In5RuSc (P4/mmm, tetragonal)
functional: LAK
electronic density of states near the Fermi level (within about 0.2 eV): 0.407 states/eV per atom

PbSe3TeZn3 (Imm2, orthorhombic), using the CdZn3Se3Te cell parameters
functional: r2SCAN
calculated Eg^dir: 1.204 eV

Br6MnRu (C2/m, monoclinic), using the CuRuBr6 cell parameters
functional: rev-vdW-DF2
magnetization M: 0.68 μB/atom

Sr10N4SeS3 (P1), -3% biaxial strain in the (010) plane, other dimensions held
functional: AM05
hole conductivity effective mass (directional harmonic mean): 1.901 m_0

Au4CoCuNi2 (P4mm, tetragonal)
functional: PET-OMat-S (machine-learned potential)
bulk modulus: 153 GPa

AgGe (P6/mmm, hexagonal)
functional: r2SCAN
V/N: 20.5 Å^3/atom

KRb5Ag2Br4 (C2/m), -2.25% uniaxial strain along [100]
functional: PBEsol
V/N: 40.6 Å^3/atom

R-niobium pentoxide, ε_[001] = -1.2%, uniaxial
functional: r2SCAN
effective mass of electrons: 0.60 m_0
measured: Nb2O5 (α): electron mass 4 m_e (oxygen-deficient, n-type, Seebeck effect)

r-BN (R3m), +3% shear strain between [1-100] and [11-20]
functional: AK13
remark: doubtful
hole conductivity effective mass (directional harmonic mean): 1.100 m_0

4H-silicon carbide, relaxed from P63mc
functional: PBEsol+D3(BJ)
heat of formation: -0.31 eV atom⁻¹
measured: formation enthalpy -66.6 kJ/mol (4H)

C2NiTi (P4/nmm, tetragonal)
functional: PBEsol
lowest optical phonon frequency at Γ (imaginary shown as negative): -29.12 cm^-1

O8SnTi3 (P2, monoclinic)
functional: r2SCAN
unit-cell parameter a: 4.604 Å
unit cell dimension b: 5.594 Å
cell parameter along the c axis: 4.983 Å
ρ_calc: 5.051 g/cm3
average nearest-neighbor distance: 1.906 Å
cell angle beta (conventional cell): 90.50 °

VPt (P4/nmm)
functional: AM05
remark: doubtful: it includes the strain energy of another functional's geometry
heat of formation: -0.40 eV atom⁻¹

IrTi5W4 (P4/mmm, tetragonal)
functional: WC
electronic density of states near the Fermi level (within about 0.2 eV): 1.219 states/eV per atom

CoNi2PtSi4 (I4mm, tetragonal), under biaxial strain of -1.2% in the (001) plane
functional: HISS
calculated band gap: 0.00 eV

RhZr8 (I4/mmm, tetragonal)
functional: rVV10
heat of formation: -0.12 eV atom⁻¹

Co2NbSn (Fm-3m, cubic)
functional: HSE06
calculated band gap: 0.00 eV

Rb3N (Pm-3m)
functional: CHGNet 0.3.0 (machine-learned potential)
V/N: 52.5 Å^3/atom

Sr4PdCuZn2 (P-6m2)
functional: HSE06+D3(BJ)
heat of formation: -0.23 eV atom⁻¹

GeHf2O8Zr (I-42m, tetragonal)
functional: HSE06
calculated Eg^dir: 6.146 eV

Bi2Ge2Te5, freestanding sheet
functional: GW (G0W0 from r²SCAN)
calculated band gap: 1.16 eV

ordered TaMn2Ge0.5Si0.5 (P4/mmm, tetragonal)
functional: HSE06
remark: doubtful: it relaxed to a cell whose proportions differ from the given one's by over 8%
calculated band gap: 0.00 eV

sodium trichloride (R-3m, rhombohedral), +1% axial strain along [1-100] at fixed cross-section
functional: PBEsol
average nearest-neighbor distance: 2.414 Å
smallest first-neighbour distance of chlorine: 2.275 Å
longest Cl bond length in the first coordination shell: 2.275 Å

Au2HgSeSiTe3 (P1, triclinic)
functional: PBEsol
calculated Eg^dir: 0.267 eV